First-principles data

Crystal	Symmetry	System	Theory	Result
Ge3Sc2Se3Te3	R3m	-	rev-vdW-DF2	density of states within about 0.4 eV of the Fermi level 0.241 states/eV per atom
BaCu2P2	No. 129	+3% biaxial strain parallel to (001), zero out-of-plane strain	PBEsol	density of states within about 0.2 eV of the Fermi level 0.407 states/eV per atom; mean in-plane stress, positive in tension 5.458 GPa